{"formula": "VTiZr2C4", "sg": "R3m, #160", "case": "substitutional W on the vanadium site (W_V), 1 out of 4", "xc": "r2SCAN+rVV10", "density of states within about 0.4 eV of the Fermi level [states/eV per atom]": 0.260}